Calculations on tetragonal Cu<sub>2</sub>MnNiTe<sub>4</sub> in P-42m with PET-OMat-S (machine-learned potential) yield a Voigt–Reuss–Hill shear modulus of 12.48 GPa, a VRH Young's modulus of 31.21 GPa, a Γ-point frequency of the computational cell's topmost phonon branch of 226.6 cm⁻¹, a polycrystalline Poisson's ratio ν (Hill average) of 0.250, a polycrystalline P-wave velocity of 2.428 km/s and a transverse elastic wave velocity in the polycrystal of 1.402 km/s.
With MACE-MPA-0 (machine-learned potential), we obtain for trigonal Fe<sub>2</sub>Pd<sub>7</sub> in P-31m a Voigt–Reuss–Hill shear modulus of 60.78 GPa, a VRH Young's modulus of 162.0 GPa, a second-order elastic constant C<sub>11</sub> of 247.2 GPa, a second-order elastic constant C<sub>12</sub> of 118.1 GPa, a second-order elastic constant C<sub>13</sub> of 103.6 GPa and a second-order elastic constant C<sub>33</sub> of 310.8 GPa.
With PET-MAD-S 1.6+D3(BJ) (machine-learned potential), we obtain for hexagonal Bi<sub>3</sub>CuSe<sub>7</sub>Si in P6<sub>3</sub> a Voigt–Reuss–Hill shear modulus of 18.15 GPa, a VRH Young's modulus of 44.99 GPa, a second-order elastic constant C<sub>11</sub> of 52.71 GPa, a second-order elastic constant C<sub>12</sub> of 20.82 GPa, a second-order elastic constant C<sub>13</sub> of 14.91 GPa and a second-order elastic constant C<sub>33</sub> of 52.45 GPa.
Calculations on orthorhombic Fe<sub>3</sub>Ni<sub>6</sub>PdPt<sub>2</sub> in Pmm2 with EAM (force field) yield a Voigt–Reuss–Hill shear modulus of 54.66 GPa, a VRH Young's modulus of 147.9 GPa, a polycrystalline Poisson's ratio ν (Hill average) of 0.353, a polycrystalline P-wave velocity of 4.507 km/s, a transverse elastic wave velocity in the polycrystal of 2.149 km/s and a Debye temperature Θ<sub>D</sub> from the average sound velocity of 315.4 K.
Calculations on orthorhombic GePd<sub>2</sub>SiTi<sub>2</sub> in Pmc2<sub>1</sub> with DFT (PBEsol) yield a Voigt–Reuss–Hill shear modulus of 86.16 GPa, a VRH Young's modulus of 222.1 GPa, a polycrystalline Poisson's ratio ν (Hill average) of 0.289, a polycrystalline P-wave velocity of 6.156 km/s, a transverse elastic wave velocity in the polycrystal of 3.356 km/s and a Debye temperature Θ<sub>D</sub> from the average sound velocity of 453.8 K.
With PET-OMat-S (machine-learned potential), we obtain for Ti2VMoC4 in C2/m a Voigt–Reuss–Hill shear modulus of 182.2 GPa, a VRH Young's modulus of 448.5 GPa, a polycrystalline Poisson's ratio ν (Hill average) of 0.231, a polycrystalline P-wave velocity of 9.241 km/s, a transverse elastic wave velocity in the polycrystal of 5.467 km/s and a Debye temperature Θ<sub>D</sub> from the average sound velocity of 839.8 K.
Calculations on trigonal Al<sub>3</sub>SSe<sub>2</sub> in P3m1 (pressurized to 3 GPa) with PET-OMat-S+D3(BJ) (machine-learned potential) yield a Voigt–Reuss–Hill shear modulus of 26.59 GPa, a VRH Young's modulus of 68.90 GPa, a second-order elastic constant C<sub>11</sub> of 114.0 GPa, a second-order elastic constant C<sub>12</sub> of 40.87 GPa, a second-order elastic constant C<sub>13</sub> of 29.78 GPa and a second-order elastic constant C<sub>33</sub> of 84.58 GPa.
With MACE-MPA-0 (machine-learned potential), we obtain for tetragonal MnSnTe<sub>4</sub>Tl<sub>2</sub> in I-42m a Voigt–Reuss–Hill shear modulus of 8.85 GPa, a VRH Young's modulus of 23.21 GPa, a polycrystalline Poisson's ratio ν (Hill average) of 0.312, a polycrystalline P-wave velocity of 2.212 km/s, a transverse elastic wave velocity in the polycrystal of 1.157 km/s and a Debye temperature Θ<sub>D</sub> from the average sound velocity of 118.6 K.
With PET-OMAD-S (machine-learned potential), we obtain for tetragonal NbP<sub>2</sub>Si<sub>2</sub>Zr in P4mm a Voigt–Reuss–Hill shear modulus of 90.75 GPa, a VRH Young's modulus of 224.9 GPa, a second-order elastic constant C<sub>11</sub> of 251.5 GPa, a second-order elastic constant C<sub>12</sub> of 89.57 GPa, a second-order elastic constant C<sub>13</sub> of 77.86 GPa and a second-order elastic constant C<sub>33</sub> of 301.6 GPa.
With PET-OMat-S (machine-learned potential), we obtain for cubic MnNiSn in F-43m a Voigt–Reuss–Hill shear modulus of 32.84 GPa, a VRH Young's modulus of 88.22 GPa, a second-order elastic constant C<sub>11</sub> of 140.7 GPa, a second-order elastic constant C<sub>12</sub> of 70.16 GPa, a second-order elastic constant C<sub>44</sub> of 31.33 GPa and a polycrystalline Poisson's ratio ν (Hill average) of 0.343.
Calculations on Sr3PbO4 in Pm-3m (on the lattice of Sr3CaO4) with MACE-MPA-0 (machine-learned potential) yield a Voigt–Reuss–Hill shear modulus of 54.65 GPa, a VRH Young's modulus of 139.7 GPa, a second-order elastic constant C<sub>11</sub> of 201.8 GPa, a second-order elastic constant C<sub>12</sub> of 56.32 GPa, a second-order elastic constant C<sub>44</sub> of 45.07 GPa and a polycrystalline Poisson's ratio ν (Hill average) of 0.278.
With DFT (PBEsol), we obtain for trigonal Al<sub>5</sub>As<sub>4</sub>GaSb<sub>2</sub> in P3m1 a Voigt–Reuss–Hill shear modulus of 32.92 GPa, a VRH Young's modulus of 84.18 GPa, a second-order elastic constant C<sub>11</sub> of 109.9 GPa, a second-order elastic constant C<sub>12</sub> of 44.47 GPa, a second-order elastic constant C<sub>13</sub> of 32.05 GPa and a second-order elastic constant C<sub>33</sub> of 133.7 GPa.
Calculations on trigonal AgB<sub>2</sub>F<sub>8</sub>Ni in P-3m1 with SevenNet-l3i5 (machine-learned potential) yield a Voigt–Reuss–Hill shear modulus of 11.50 GPa, a VRH Young's modulus of 27.90 GPa, a second-order elastic constant C<sub>11</sub> of 51.12 GPa, a second-order elastic constant C<sub>12</sub> of 18.54 GPa, a second-order elastic constant C<sub>13</sub> of 8.26 GPa and a second-order elastic constant C<sub>33</sub> of 12.52 GPa.
With SevenNet-0+D3(BJ) (machine-learned potential), we obtain for ZrTiNi2Si2 in R3m (on the lattice of ZrTiPt2Si2) a Voigt–Reuss–Hill shear modulus of 33.29 GPa, a VRH Young's modulus of 87.22 GPa, a second-order elastic constant C<sub>11</sub> of 118.9 GPa, a second-order elastic constant C<sub>12</sub> of 47.93 GPa, a second-order elastic constant C<sub>13</sub> of 61.10 GPa and a second-order elastic constant C<sub>33</sub> of 110.6 GPa.
With MACE-MPA-0 (machine-learned potential), we obtain for CeYAg4In2 in P4/mmm a Voigt–Reuss–Hill shear modulus of 24.90 GPa, a VRH Young's modulus of 66.46 GPa, a second-order elastic constant C<sub>11</sub> of 105.1 GPa, a second-order elastic constant C<sub>12</sub> of 37.76 GPa, a second-order elastic constant C<sub>13</sub> of 56.84 GPa and a second-order elastic constant C<sub>33</sub> of 88.99 GPa.
Calculations on tetragonal Co<sub>4</sub>FeMn<sub>3</sub> in P4/mmm with DFT (PBEsol) yield a Voigt–Reuss–Hill shear modulus of 115.7 GPa, a VRH Young's modulus of 295.4 GPa, a second-order elastic constant C<sub>11</sub> of 335.7 GPa, a second-order elastic constant C<sub>12</sub> of 163.2 GPa, a second-order elastic constant C<sub>13</sub> of 162.7 GPa and a second-order elastic constant C<sub>33</sub> of 334.3 GPa.
With PET-MAD-S 1.6+D3(BJ) (machine-learned potential), we obtain for orthorhombic I<sub>4</sub>Li<sub>2</sub>Mg in Cmmm a Voigt–Reuss–Hill shear modulus of 14.60 GPa, a VRH Young's modulus of 35.30 GPa, a polycrystalline Poisson's ratio ν (Hill average) of 0.209, a polycrystalline P-wave velocity of 3.007 km/s, a transverse elastic wave velocity in the polycrystal of 1.823 km/s and a Debye temperature Θ<sub>D</sub> from the average sound velocity of 194.2 K.
Calculations on monoclinic S<sub>4</sub>ScTa in P2/m with rVV10 yield a Voigt–Reuss–Hill shear modulus of 26.43 GPa, a VRH Young's modulus of 64.93 GPa and a polycrystalline Poisson's ratio ν (Hill average) of 0.229.
With PET-OMat-S (machine-learned potential), we obtain for cubic CHf<sub>2</sub>Rh<sub>6</sub> in Fm-3m a Voigt–Reuss–Hill shear modulus of 105.0 GPa, a VRH Young's modulus of 272.9 GPa, a second-order elastic constant C<sub>11</sub> of 337.2 GPa, a second-order elastic constant C<sub>12</sub> of 170.5 GPa, a second-order elastic constant C<sub>44</sub> of 122.6 GPa and a polycrystalline Poisson's ratio ν (Hill average) of 0.299.
With DFT (PBEsol), we obtain for trigonal GeO<sub>6</sub>TaY in P-31c a Voigt–Reuss–Hill shear modulus of 75.19 GPa, a VRH Young's modulus of 195.9 GPa, a second-order elastic constant C<sub>11</sub> of 315.6 GPa, a second-order elastic constant C<sub>12</sub> of 146.5 GPa and a second-order elastic constant C<sub>13</sub> of 108.9 GPa.
With MACE-MPA-0 (machine-learned potential), we obtain for orthorhombic BaHf<sub>2</sub>O<sub>6</sub>Pb in Pmm2 a Voigt–Reuss–Hill shear modulus of 79.14 GPa, a VRH Young's modulus of 202.5 GPa, a polycrystalline Poisson's ratio ν (Hill average) of 0.279, a polycrystalline P-wave velocity of 5.366 km/s, a transverse elastic wave velocity in the polycrystal of 2.970 km/s and a Debye temperature Θ<sub>D</sub> from the average sound velocity of 401.6 K.
Calculations on trigonal BiHKTl in P3m1 (using the KInBiH cell parameters) with DFT (PBEsol) yield a Voigt–Reuss–Hill shear modulus of 10.43 GPa, a VRH Young's modulus of 26.69 GPa, a second-order elastic constant C<sub>11</sub> of 54.55 GPa, a second-order elastic constant C<sub>12</sub> of 24.69 GPa, a second-order elastic constant C<sub>13</sub> of 11.48 GPa and a second-order elastic constant C<sub>33</sub> of 16.71 GPa.
With PET-OMAD-S (machine-learned potential), we obtain for monoclinic IIn<sub>2</sub>LiTe<sub>3</sub> in Cm a Voigt–Reuss–Hill shear modulus of 8.27 GPa, a VRH Young's modulus of 21.14 GPa, a polycrystalline Poisson's ratio ν (Hill average) of 0.277, a polycrystalline P-wave velocity of 2.307 km/s, a transverse elastic wave velocity in the polycrystal of 1.280 km/s and a Debye temperature Θ<sub>D</sub> from the average sound velocity of 129.7 K.
With PET-OMAD-S (machine-learned potential), we obtain for MgCdZnHgTe4 in Pmm2 a Voigt–Reuss–Hill shear modulus of 14.03 GPa, a VRH Young's modulus of 37.73 GPa, a polycrystalline Poisson's ratio ν (Hill average) of 0.345, a polycrystalline P-wave velocity of 3.187 km/s, a transverse elastic wave velocity in the polycrystal of 1.550 km/s and a Debye temperature Θ<sub>D</sub> from the average sound velocity of 162.6 K.